First-principles data

Task: estimate the transition-state theory on rev-vdW-DF2//r2SCAN+rVV10 result for the reaction Si-H* + MoO2Cl2 → Si-Cl* + MoHO2Cl at a full inhibitor layer of butylphosphonic acid (bound by BuPO3H2 + H* → PC4H10O3* + H2; 5.1 per nm²) on Si(100)-(2×1) with H-Si-Si-H surface dimers (one H per dimer atom) (1.18 nm² cell, gas at 10 Pa) (remark: not checked against measurements; a higher saddle may lie on the way; from a constrained structure, not a true saddle; the true top may be higher; with estimated vibrations).
Answer: log10 of the net rate per site in s⁻¹, ignoring competing reactions (250 °C) -25.6, log10 of the net rate per site in s⁻¹, ignoring competing reactions (400 °C) -19.9 and log10 of the net rate per site in s⁻¹, ignoring competing reactions (550 °C) -16.3